amorphous Ga-Zn-O with Ga:Zn = 2:1, O atom (bonded to 2 Ga and 2 Zn; 3.78 Å from the defect) at an O vacancy (charge 0; the missing O was bonded to 2 Ga and 1 Zn; nearest metals Ga at 1.4 Å, Zn at 1.7 Å, Ga at 1.8 Å, Zn at 3.3 Å and Ga at 3.5 Å) by LAK on r2SCAN geometries (remark: such values missed their lab check; a learned potential made the glass) → C_Q(¹⁷O) -2.54 MHz
surface reaction HCOOH_ads → COOH_ads + H_ads on Mo(110) with 7.1 × 10¹⁴ cm⁻² of preadsorbed CO, 1.12 nm² cell by optB88-vdW//rev-vdW-DF2 (remark: not checked against measurements) → reaction energy for separately adsorbed reactants and products -0.47 eV